Computed values

[r²SCAN+rVV10] KPtBi in I4/mmm, tetragonal: density = 8.56 g/cm³, energy above competing phases = 128 meV/atom, cohesive energy = 3.46 eV/atom, states at Fermi level = 0.80 per eV per atom
[r²SCAN+D4] Lu2S3 in R-3m, rhombohedral: density = 6.19 g/cm³, energy above competing phases = 92 meV/atom; vs expt.: Lu2S3 (corundum, R-3c): density 6.25 g/cm³ (X-ray density, X-ray diffraction)
[DFT (r2SCAN)] Ir3Ga in P63/mmc, hexagonal: density = 18.85 g/cm³, energy above competing phases = 162 meV/atom, cohesive energy = 6.09 eV/atom, states at Fermi level = 0.65 per eV per atom
[DFT (r2SCAN)] Ca3B2P4 in C2/c, monoclinic: density = 2.63 g/cm³, energy above competing phases = 236 meV/atom, cohesive energy = 4.33 eV/atom
[r²SCAN+rVV10] RbLiO in P4/nmm, tetragonal: density = 4.04 g/cm³, energy above competing phases = 20 meV/atom, cohesive energy = 3.32 eV/atom
[DFT (r2SCAN)] TaNiAs2 in Pnma, orthorhombic: density = 10.02 g/cm³, energy above competing phases = 178 meV/atom, cohesive energy = 4.88 eV/atom, states at Fermi level = 0.30 per eV per atom
[DFT (r2SCAN)] Ta8Mo4AsS23 in Cm: density = 6.11 g/cm³, energy above competing phases = 55 meV/atom, cohesive energy = 5.41 eV/atom, states at Fermi level = 0.24 per eV per atom
[r²SCAN+rVV10] Sn3Se4 in R-3m, rhombohedral: density = 6.03 g/cm³, energy above competing phases = 39 meV/atom, cohesive energy = 3.45 eV/atom, states at Fermi level = 0.35 per eV per atom
[DFT (r2SCAN)] Ni13Pt11 in I4/mmm: density = 15.49 g/cm³, energy above competing phases = 2 meV/atom, cohesive energy = 5.25 eV/atom, states at Fermi level = 0.89 per eV per atom
[r²SCAN+rVV10] MgPtTe in F-43m, cubic: density = 9.08 g/cm³, cohesive energy = 4.19 eV/atom, states at Fermi level = 0.13 per eV per atom
[DFT (r2SCAN)] SrSc2RuGe in P4/nmm, tetragonal: density = 5.08 g/cm³, energy above competing phases = -61 meV/atom, cohesive energy = 4.75 eV/atom, states at Fermi level = 0.04 per eV per atom
[r²SCAN+rVV10] Lu4SbAs3 in Pm-3m: density = 9.02 g/cm³, energy above competing phases = 53 meV/atom, cohesive energy = 5.31 eV/atom, states at Fermi level = 0.08 per eV per atom